We ran SCAN+rVV10 on SnSTe [I41md] and found that its density of states within about 0.4 eV of the Fermi energy is 0.339 states/eV per atom.

We ran GGA-PBEsol on a (101) film of PtAl4Ge (about 14 Å thick (on the ordered crystal's own axes), with Tl for the outermost Al) and found that its density of states within about 0.2 eV of the Fermi energy is 0.222 states/eV per atom.

When a neutral carbon vacancy (V_C) (next to 3 Si and 1 Ti) in TiSi2NbC4 [P3m1] (32-atom supercell) is calculated with r²SCAN, the density of states within about 0.4 eV of the Fermi energy is 0.321 states/eV per atom.

We ran MACE-MPA-0 (machine-learned potential) on InCsBr3 [R-3] and found that its formation energy per atom is -1.39 eV per atom.

We ran SevenNet-0 (machine-learned potential) on silver substituting for magnesium (Ag_Mg) in wurtz-stannite Cu2MgSiS4 (substituted fraction x = 1/4) and found that its substitutional energy is 2.36 eV.

When calcium thiosilicate [Fddd] is calculated with HSE, the a-axis length is 7.460 angstrom, the b lattice parameter is 12.05 angstrom, the cell length c is 15.11 angstrom, the theoretical density is 2.312 g/cm3, the mean NN distance is 2.324 angstrom and the shortest interatomic distance is 2.126 angstrom.

When cadmium substituting for calcium (Cd_Ca) in monoclinic CaGe2O5 (16.7% Cd-doped) is calculated with HSE, the calculated widest band gap in the vicinity of the Fermi level is 4.386 eV and the calculated energy gap between occupied and unoccupied states is 4.386 eV.

We ran EV93 on a sheet of PtTeSe4 [C2/m] (2 layers) and found that its IP is 4.73 eV.

When CdBeSSe [P3m1] is calculated with r2SCAN+rVV10, the calculated direct gap Eg,dir is 1.557 eV.

We ran MACE-MPA-0 (machine-learned potential) on Al3Zn2AuY3 [P-62m] and found that its formation energy per atom is -0.59 eV per atom.

We ran optPBE-vdW on Ru4Co2Ge2Si [Amm2] and found that its formation energy per atom is -0.06 eV per atom.

We ran r²SCAN on Ag2Pd5 [C2/c] and found that its cell volume per atom is 15.6 Å³ per atom.

When AlFe3N4 [R3m] is calculated with GGA-PBEsol, the a-axis length is 3.009 angstrom and the cell length c is 29.17 angstrom.

When Zn8S3Se4Te [Pm] is calculated with TM, the calculated widest band gap in the vicinity of the Fermi level is 1.038 eV and the calculated energy gap between occupied and unoccupied states is 1.038 eV.

When the (100) surface plane of AlCo3Si5 [C2/c] (11.4 Å thick film) is calculated with LDA, the E_vac − EF is 5.08 eV.

When Ru2Mo3Nb4 [P-3m1] is calculated with PET-OMat-S (machine-learned potential), the formation energy per atom is -0.14 eV per atom.

We ran GGA-PBEsol on aluminum substituting for magnesium (Al_Mg) in AgMgCl3 [P-31m] (substituted fraction x = 1/6) and found that its calculated widest band gap in the vicinity of the Fermi level is 2.808 eV and its calculated energy gap between occupied and unoccupied states is 0.000 eV.

We ran GGA-PBEsol on a neutral germanium vacancy (V_Ge) (site 2 of 5) in Sn3Si3CGe5 [Cm] (36-atom supercell) and found that its density of states within about 0.4 eV of the Fermi energy is 0.199 states/eV per atom.

When VTaSi2AsP [P4mm] is calculated with GAM, the cell volume per atom is 13.7 Å³ per atom.

We ran GGA-PBEsol on a (110) film of Yb2Si2O7 (about 11 Å thick, with Se for the outermost O) and found that its E_vac − EF is 6.26 eV.

When Rh3MnHf4 [P4/mmm] is calculated with GGA-PBEsol, the lowest zone-center optical phonon frequency (negative if imaginary) is 50.11 cm^-1.

We ran r2SCAN+D3(BJ) on a neutral tellurium-on-selenium antisite (Te_Se) (site 1 of 3) in ordered NbSe1.5Te0.5 [P-6m2] (36-atom supercell) and found that its density of states within about 0.4 eV of the Fermi energy is 0.771 states/eV per atom.

When a 2D form of ordered W0.75Mo0.25S1.75Se0.25 [Pm] (2-layer) is calculated with r2SCAN+rVV10 (remark: doubtful), the IP is 5.25 eV.

We ran r2SCAN+D3(BJ)-ATM on a neutral gold vacancy (V_Au) in Au2Rb4O [C2/m] (35-atom supercell) and found that its calculated widest band gap in the vicinity of the Fermi level is 0.844 eV and its calculated energy gap between occupied and unoccupied states is 0.000 eV.